| Crystal | Case | Theory | Remark | Result |
|---|---|---|---|---|
| initially bare monoclinic HfO2(-111), after replacing 1.5 O per nm² by S | reaction O(surface) + 1/2 S2(g) → S(surface) + 1/2 O2(g), 1.31 nm² cell | RPBE//r2SCAN+rVV10 | not checked against measurements | mean reaction energy (from zero up to this coverage) 1.40 eV |
| rearranged form of amorphous SiO2 with OH, after adsorbing 2.8 HF per nm² | reaction HF(g) → HF(surface, split or whole), 1.45 nm² cell | r2SCAN+rVV10 | not checked against measurements; a rebuilt layer, which a real surface needn't reach; one patch of a glass that a learned potential made | mean reaction energy (from zero up to this coverage) -1.02 eV; mean reaction energy (from 1.4 per nm² up to this coverage) -0.99 eV |
| Si(111), each top Si atom capped by one Cl, after adsorption of 10.4 Cl nm⁻² | reaction 1/2 Cl2(g) → Cl(surface), 1.15 nm² cell | HSE06//r2SCAN+rVV10 | r2SCAN+rVV10 missed its lab check on metals; a rebuilt layer, which a real surface needn't reach | mean reaction energy (from zero up to this coverage) -1.35 eV; mean reaction energy (from 6.9 per nm² up to this coverage) -1.90 eV |
| initially clean rutile TiO$_2$(110) with 0.9 adsorbed HF molecules per nm² | reaction HF(g) → HF(surface, split or whole), 1.15 nm² cell | HSE06//r2SCAN+rVV10 | not checked against measurements; sensitive to the slab's thickness | mean reaction energy (from zero up to this coverage) -1.46 eV |
| initially bare Cu(111), after adsorbing 4.6 Cl per nm² | reaction Cl(g) → Cl(surface), 0.66 nm² cell | RPBE//r2SCAN+rVV10 | r2SCAN+rVV10 missed its lab check | mean reaction energy (from zero up to this coverage) -2.78 eV |
| initially bare amorphous InGaZnO4, after adsorbing 6.0 HBr per nm² | reaction HBr(g) → HBr(surface, split or whole), 1.16 nm² cell | RPBE//r2SCAN+rVV10 | not checked against measurements; a rebuilt layer, which a real surface needn't reach; one patch of a glass that a learned potential made | mean reaction energy (from zero up to this coverage) -1.35 eV; mean reaction energy (from 3.4 per nm² up to this coverage) -0.85 eV |
| initially clean GaAs(110) after adsorption of 13.3 Cl atoms per nm² | reaction 1/2 Cl2(g) → Cl(surface), 1.35 nm² cell | HSE06//r2SCAN+rVV10 | r2SCAN+rVV10 missed its lab check on metals; a rebuilt layer, which a real surface needn't reach | mean reaction energy (from zero up to this coverage) -1.37 eV; mean reaction energy (from 11.8 per nm² up to this coverage) -0.99 eV |
| AlN(10-10), with one NH2 on each top Al and one H on each top N, after replacing 2.2 NH2 per nm² by F | reaction NH2(surface) + 1/2 F2(g) → F(surface) + 1/2 N2(g) + H2(g), 0.93 nm² cell | HSE06//r2SCAN+rVV10 | not checked against measurements | mean reaction energy (from zero up to this coverage) -3.28 eV |
| initially bare Ge(100), with buckled dimers (p(2×2)), after adsorbing 4.7 F per nm² | reaction 1/2 F2(g) → F(surface), 1.28 nm² cell | r2SCAN+rVV10 | this method missed its lab check on metals | mean reaction energy (from zero up to this coverage) -3.77 eV; mean reaction energy (from 3.1 per nm² up to this coverage) -3.74 eV |
| monolayer MoS2, after adsorbing 8.6 O per nm² | reaction O(g) → O(surface), 1.40 nm² cell | r2SCAN+rVV10 | not checked against measurements; a rebuilt layer, which a real surface needn't reach | mean reaction energy (from zero up to this coverage) -4.03 eV |
| hydroxylated rutile SnO2(110), with 4.7 terminal OH and 4.7 bridging OH per nm², after replacing 7.0 OH per nm² by F | reaction OH(surface) + HF(g) → F(surface) + H2O(g), 1.29 nm² cell | HSE06//r2SCAN+rVV10 | not checked against measurements; sensitive to the slab's thickness | mean reaction energy (from zero up to this coverage) -0.11 eV; mean reaction energy (from 4.7 per nm² up to this coverage) 0.16 eV |
| clean C(100)-(2×1) surface of diamond, with symmetric dimers, after uptake of 7.9 O atoms/nm² | reaction H2O(g) → O(surface) + H2(g), 1.01 nm² cell | r2SCAN+rVV10 | this method missed its lab check on metals; a rebuilt layer, which a real surface needn't reach; r2SCAN+rVV10's magnetism here may be an artefact | mean reaction energy (from zero up to this coverage) -0.39 eV |